First-principles data

| Crystal | Symmetry | System | Functional | Remark | Result |
|---|---|---|---|---|---|
| YbCoNiSi2 | F222, No. 22 | - | hybrid DFT (HSE06) | - | spin polarization near the Fermi level 9.01 %; maximum local spin moment 1.319 μ_B |
| Co5Cu2Al7 | P4/mmm | Ir substituting for Co (site 2 of 3), 20% Ir | HSEsol | - | spin polarization near the Fermi level 4.00 %; net magnetic moment of the simulation cell (spin only) 2.812 μ_B; maximum local spin moment 1.045 μ_B |
| Fe2Ga2S5 | - | Al_Fe center in a sheet, on 1 of 8 sublattice sites | DFT (r2SCAN) | not the ground state | spin polarization near the Fermi level -93.43 %; net magnetic moment of the simulation cell (spin only) 27 μ_B; maximum local spin moment 3.476 μ_B |
| Ba3ScTi2O9 | P-3m1, No. 164 | neutral Sc_Ti center, 30-atom simulation cell | DFT (PBEsol) | doubtful | spin polarization near the Fermi level -27.46 %; net magnetic moment of the simulation cell (spin only) 2.478 μ_B |
| Ba3LaFe2O9 | P-3m1, No. 164 | neutral La_Ba center (12-fold site), 30-atom simulation cell | N12 | - | spin polarization near the Fermi level -91.40 %; net magnetic moment of the simulation cell (spin only) 8.999 μ_B; maximum local spin moment 1.797 μ_B |
| (11-20) ordered MnAs0.5Sb0.5 surface | P-6m2, No. 187 | 3.7 Å thick | v2-sregTM | doubtful | spin polarization near the Fermi level 0.88 % |
| La2Mo2O7 | I4_1/amd, No. 141 | - | hybrid DFT (HSE06) | - | spin polarization near the Fermi level 100 %; maximum local spin moment 1.359 μ_B |
| (010) Fe2CoNi3 surface | Cmmm, No. 65 | 10.4 Å thick | WC | doubtful | spin polarization near the Fermi level -72.46 % |
| Mg4MnNi7 | Cmm2 | close pair | DFT-LDA | doubtful | spin polarization near the Fermi level -0.29 %; net magnetic moment of the simulation cell (spin only) 6.037 μ_B |
| YMn2PN | Cmcm | (100) surface, 3.6 Å film | SOGGA | - | spin polarization near the Fermi level -35.86 %; maximum local spin moment 3.617 μ_B |
| ErCo2Si2 | I4/mmm, No. 139 | - | DFT (PBEsol) | - | spin polarization near the Fermi level -61.89 %; maximum local spin moment 2.604 μ_B |
| (100) TbNi2P2 surface | I4/mmm, No. 139 | 7.7 Å thick | DFT (PBEsol) | - | spin polarization near the Fermi level -73.16 %; maximum local spin moment 5.888 μ_B |
| Mn5ZnGa4 | P4/mmm, No. 123 | - | hybrid DFT (HSE06) | - | spin polarization near the Fermi level -39.74 %; maximum local spin moment 4.074 μ_B |
| ThCr2Si2-type LaCo2P2 | I4/mmm | - | DFT (PBEsol) | doubtful: the average over energy may be far from the value at the Fermi level itself, and can even change the other way | spin polarization near the Fermi level 16.15 % |
| Co2Cu2Al | R-3m | (10-11) surface, 8.8 Å film | DFT (PBEsol) | doubtful | spin polarization near the Fermi level -23.85 % |
| Ti2AgAl3 | P3m1, No. 156 | Mn_Ti center (site 2 of 2), on 1 of 8 sublattice sites | HSE12s | - | spin polarization near the Fermi level 3.28 %; net magnetic moment of the simulation cell (spin only) 4.642 μ_B; maximum local spin moment 4.365 μ_B |
| Ni3In | P6_3/mmc, No. 194 | Bi_Ni center, on 1 of 18 sublattice sites | hybrid DFT (HSE06) | - | spin polarization near the Fermi level -16.78 %; net magnetic moment of the simulation cell (spin only) 7.866 μ_B; maximum local spin moment 0.846 μ_B |
| Hf2Zr2Co2In5 | P2/m, No. 10 | neutral Co_In center (next to 1 Co, 4 Hf, 5 In and 2 Zr), 33-atom simulation cell | r2SCAN+rVV10 | - | spin polarization near the Fermi level 1.29 %; net magnetic moment of the simulation cell (spin only) 3.882 μ_B; maximum local spin moment 1.836 μ_B |
| (110) CrZn4 surface | I4/m, No. 87 | 8.4 Å thick | DFT (r2SCAN) | doubtful | spin polarization near the Fermi level -24.81 % |
| Co2FeSi | Fm-3m | W substituting for Fe, 1 in 8 | DFT (PBEsol) | doubtful | spin polarization near the Fermi level -56.59 % |
| (100) Hf2IrCo2 surface | P4/mbm, No. 127 | 9.9 Å thick | DFT-LDA | - | spin polarization near the Fermi level -34.31 %; maximum local spin moment 1.486 μ_B |
| LaFeO3 (lanthanum ferrite) | R-3c, No. 167 | (11-20) face, 5.4 Å thick | DFT (PBEsol) | doubtful | spin polarization near the Fermi level -73.26 % |
| AgCrTe2 | R-3m | (11-20) surface, 3.9 Å film | DFT (PBEsol) | - | spin polarization near the Fermi level 100 %; maximum local spin moment 3.097 μ_B |
| MnFe2CoNi2 | P4mm | (110) surface, 6.9 Å film | hybrid DFT (HSE06) | - | spin polarization near the Fermi level -27.79 %; maximum local spin moment 4.204 μ_B |
| Eu2PI | R-3m, No. 166 | neutral V_Eu center, 28-atom simulation cell | DFT (PBEsol) | - | spin polarization near the Fermi level 99.41 %; net magnetic moment of the simulation cell (spin only) 89 μ_B; maximum local spin moment 6.745 μ_B |
| (100) BaMnP surface | P4/nmm, No. 129 | 3.8 Å thick | hybrid DFT (HSE06) | doubtful | spin polarization near the Fermi level 27.47 % |
| (110) ErTl surface | Pm-3m, No. 221 | 5.3 Å thick | DFT (PBEsol) | - | spin polarization near the Fermi level -84.28 %; maximum local spin moment 2.355 μ_B |
| (101) ordered CoIn0.2Al0.8 surface | P4/mmm, No. 123 | 11.1 Å thick | DFT (PBEsol) | doubtful | spin polarization near the Fermi level -22.68 % |
| Heusler MnCo2Si | Fm-3m | Ta substituting for Co, 1 in 16 | hybrid DFT (HSE06) | doubtful: the average over energy may be far from the value at the Fermi level itself, and can even change the other way | spin polarization near the Fermi level 26.72 % |
| CsCl-type VRu | - | Lu_V center, 25% Lu doping | DFT (r2SCAN) | doubtful | spin polarization near the Fermi level 59.33 %; net magnetic moment of the simulation cell (spin only) 1.898 μ_B; maximum local spin moment 0.935 μ_B |
| Ba3Fe2InO9 | P-3m1, No. 164 | Al_Fe center, on 1 of 4 sublattice sites | DFT (r2SCAN) | doubtful | spin polarization near the Fermi level -21.19 % |
| (110) ScIrCoGa surface | F-43m, No. 216 | 10.7 Å thick | hybrid DFT (HSE06) | doubtful | spin polarization near the Fermi level 16.88 % |